Simulation summary

| compound | system | functional | remark | Bader charge of the Y atom [e] | total Bader charge of the ligands [e] | outward displacement of the Y atom [Å] | length of the Y atom's shortest bond to the surface [Å] | number of the Y atom's remaining bonds to the surface |
|---|---|---|---|---|---|---|---|---|
| clean Y2O3(111), bixbyite (D5_3) structure | top Y atom (originally bonded to 5 O) carrying 3 dmae (the surface has 3 H on its O atoms; dmae = 2-dimethylaminoethoxide), simulation cell with a 1.94 nm² cross-section parallel to the surface | r2SCAN+rVV10 | a state may be metastable | 2.20 | -2.44 | 0.02 | 2.11 | 2 |